SrCu2O3 (space group Cmmm), (111) surface, ending in O over Cu by r2SCAN → calculated gap at face 0.72 eV
Al₂SnS₄ (0 1 1) (space group Cccm, #66), 2 S termination above Al by r2SCAN → calculated gap at face 2.26 eV
LiTa3O8 (space group P21/c), (10-1) surface, ending in O over 2 O and O by r2SCAN → calculated gap at face 3.52 eV
CuMg₉O₁₀ (1 1 3) (space group C2/m, #12), CuMg₉O₁₀ termination above CuMg₉O₁₀ by r2SCAN → calculated gap at face 0.64 eV